First-principles data

crystal; symmetry; case; functional; result
ScAg2Ga; F-43m; -; r²SCAN; "unscreened free-carrier plasma energy ħω_p 4.75 eV; first (lowest) plasmon energy 12.04 eV; LSPR quality factor −ε′/ε″ (λ = 633 nm) 0.19; αs (opaque sample) 44 %; visible light transmittance of a 10 nm film 35 %; mean imaginary dielectric constant ε₂ due to interband transitions at wavelengths of 800 to 2500 nm 26"
K3YTe2O9; P63/mmc; -; r²SCAN; "mean Bader atomic volume of potassium 18.4 Å³; mean Bader atomic volume of yttrium 12.3 Å³; mean Bader atomic volume of tellurium 8.7 Å³; mean Bader atomic volume of oxygen 15.4 Å³"
Ta3Nb8; C2/m; -; r²SCAN; "Ta 5d partial density of states at the Fermi level per eV per Ta atom 1.10; Nb 4d partial density of states at the Fermi level per eV per Nb atom 1.18"
Ba7SbSe5; Cmcm; 121Sb Mössbauer effect; r2SCAN+rVV10; "Sb IS vs. InSb 1.00 mm/s; e²qQ for Sb 5.59 mm/s; EFG tensor eigenvalue Vzz for Sb -12.8 ×10²¹ V/m²; asymmetry parameter η of the Sb EFG tensor 0.62"